First-principles data

compound; symmetry; theory; remark; highest Γ-point phonon frequency [cm⁻¹]
KF₂; R3̄m, #166; DFT-r2SCAN; without LO-TO splitting; 548
Mo₄S₃Se₃Te₂; P3m1, #156; r2SCAN+rVV10; without LO-TO splitting; 381